When SnCoAg₂ (space group Fm3̄m) is calculated with GGA-PBE, the mean atomic volume is 17.7 Å³ per atom.